DFT results

| Formula | Space group | Functional | Result |
|---|---|---|---|
| RhAuBi₄ | #15 | r²SCAN+rVV10 | interband imaginary permittivity ε″ at 0.5 eV 52; interband imaginary permittivity ε″ at 0.75 eV 46; interband imaginary permittivity ε″ at 1 eV 41; interband imaginary permittivity ε″ at 1.25 eV 37; interband imaginary permittivity ε″ at 1.5 eV 31; interband imaginary permittivity ε″ at 2 eV 26 |
| Y₃Mg₇Pt₄ | #12 | r²SCAN | interband imaginary permittivity ε″ at 0.5 eV 88; interband imaginary permittivity ε″ at 0.75 eV 55; interband imaginary permittivity ε″ at 1 eV 41; interband imaginary permittivity ε″ at 1.25 eV 29; interband imaginary permittivity ε″ at 1.5 eV 22; interband imaginary permittivity ε″ at 2 eV 14 |
| Ba3Mg7Al2 | R-3m | r²SCAN | interband imaginary permittivity ε″ at 3 eV 9.0; interband imaginary permittivity ε″ at 5 eV 2.0 |
| LaRhIrAl₅ | #44 | r²SCAN | interband imaginary permittivity ε″ at 3 eV 10; interband imaginary permittivity ε″ at 5 eV 8.2 |
| CaRhAsF | #129 | r²SCAN | interband imaginary permittivity ε″ at 3 eV 6.0; interband imaginary permittivity ε″ at 5 eV 5.2 |
| BaPtIn3 | I4mm | r²SCAN | interband imaginary permittivity ε″ at 3 eV 9.7; interband imaginary permittivity ε″ at 5 eV 6.2 |
| FeNi₉Al₂ | #123 | r²SCAN | interband imaginary permittivity ε″ at 0.5 eV 38; interband imaginary permittivity ε″ at 0.75 eV 58; interband imaginary permittivity ε″ at 1 eV 65; interband imaginary permittivity ε″ at 1.25 eV 51; interband imaginary permittivity ε″ at 1.5 eV 40; interband imaginary permittivity ε″ at 2 eV 29 |
| Sr₂AgSn₈ | #123 | r²SCAN | interband imaginary permittivity ε″ at 3 eV 7.4; interband imaginary permittivity ε″ at 5 eV 5.0 |
| SrCuZn2Al | Imm2 | r²SCAN | interband imaginary permittivity ε″ at 0.5 eV 48; interband imaginary permittivity ε″ at 0.75 eV 25; interband imaginary permittivity ε″ at 1 eV 33; interband imaginary permittivity ε″ at 1.25 eV 28; interband imaginary permittivity ε″ at 1.5 eV 29; interband imaginary permittivity ε″ at 2 eV 13 |
| BaAg₂Al₂ | #139 | r²SCAN | interband imaginary permittivity ε″ at 0.5 eV 23; interband imaginary permittivity ε″ at 0.75 eV 25; interband imaginary permittivity ε″ at 1 eV 30; interband imaginary permittivity ε″ at 1.25 eV 27; interband imaginary permittivity ε″ at 1.5 eV 30; interband imaginary permittivity ε″ at 2 eV 17 |
| MoPt2GeSi2 | Pmc21 | r²SCAN | interband imaginary permittivity ε″ at 0.5 eV 20; interband imaginary permittivity ε″ at 0.75 eV 9.6; interband imaginary permittivity ε″ at 1 eV 8.4; interband imaginary permittivity ε″ at 1.25 eV 11; interband imaginary permittivity ε″ at 1.5 eV 16; interband imaginary permittivity ε″ at 2 eV 18 |
| Mg3Au2Al7 | R-3m | r²SCAN | interband imaginary permittivity ε″ at 3 eV 12; interband imaginary permittivity ε″ at 5 eV 2.6 |
| ScRhIn₄Ga | #123 | r²SCAN | interband imaginary permittivity ε″ at 0.5 eV 39; interband imaginary permittivity ε″ at 0.75 eV 30; interband imaginary permittivity ε″ at 1 eV 28; interband imaginary permittivity ε″ at 1.25 eV 26; interband imaginary permittivity ε″ at 1.5 eV 34; interband imaginary permittivity ε″ at 2 eV 24 |
| Sc₅ZnIn₃ | #193 | r²SCAN | interband imaginary permittivity ε″ at 0.5 eV 79; interband imaginary permittivity ε″ at 0.75 eV 53; interband imaginary permittivity ε″ at 1 eV 44; interband imaginary permittivity ε″ at 1.25 eV 32; interband imaginary permittivity ε″ at 1.5 eV 22; interband imaginary permittivity ε″ at 2 eV 11 |
| CrMn2Ru | Fm-3m | r²SCAN | interband imaginary permittivity ε″ at 0.5 eV 38; interband imaginary permittivity ε″ at 0.75 eV 27; interband imaginary permittivity ε″ at 1 eV 34; interband imaginary permittivity ε″ at 1.25 eV 31; interband imaginary permittivity ε″ at 1.5 eV 39; interband imaginary permittivity ε″ at 2 eV 17 |
| ScTiRuIr | #216 | r²SCAN | interband imaginary permittivity ε″ at 3 eV 20; interband imaginary permittivity ε″ at 5 eV 17 |
| La₂Ir₄GeSb₃ | #115 | r²SCAN | interband imaginary permittivity ε″ at 3 eV 11; interband imaginary permittivity ε″ at 5 eV 8.5 |
| DyPdGa₂ | #63 | r²SCAN | interband imaginary permittivity ε″ at 0.5 eV 32; interband imaginary permittivity ε″ at 0.75 eV 27; interband imaginary permittivity ε″ at 1 eV 32; interband imaginary permittivity ε″ at 1.25 eV 32; interband imaginary permittivity ε″ at 1.5 eV 23; interband imaginary permittivity ε″ at 2 eV 17 |
| cubic antiperovskite Ni₃CuN | - | r²SCAN | interband imaginary permittivity ε″ at 3 eV 9.5; interband imaginary permittivity ε″ at 5 eV 9.6 |
| LaNb₆Sn₅ | #166 | r²SCAN | interband imaginary permittivity ε″ at 3 eV 17; interband imaginary permittivity ε″ at 5 eV 13 |
| ordered SrGa₁.₅Al₂.₅ | #115 | r²SCAN | interband imaginary permittivity ε″ at 0.5 eV 30; interband imaginary permittivity ε″ at 0.75 eV 18; interband imaginary permittivity ε″ at 1 eV 19; interband imaginary permittivity ε″ at 1.25 eV 20; interband imaginary permittivity ε″ at 1.5 eV 23; interband imaginary permittivity ε″ at 2 eV 33 |
| SrAu₂Ga₂ | #129 | r²SCAN | interband imaginary permittivity ε″ at 0.5 eV 76; interband imaginary permittivity ε″ at 0.75 eV 48; interband imaginary permittivity ε″ at 1 eV 31; interband imaginary permittivity ε″ at 1.25 eV 28; interband imaginary permittivity ε″ at 1.5 eV 26; interband imaginary permittivity ε″ at 2 eV 18 |
| Sc₅Pd₄Si₆ | #71 | r²SCAN | interband imaginary permittivity ε″ at 0.5 eV 33; interband imaginary permittivity ε″ at 0.75 eV 27; interband imaginary permittivity ε″ at 1 eV 23; interband imaginary permittivity ε″ at 1.25 eV 20; interband imaginary permittivity ε″ at 1.5 eV 20; interband imaginary permittivity ε″ at 2 eV 21 |
| B19 MoIr | #51 | r²SCAN | interband imaginary permittivity ε″ at 3 eV 37; interband imaginary permittivity ε″ at 5 eV 14 |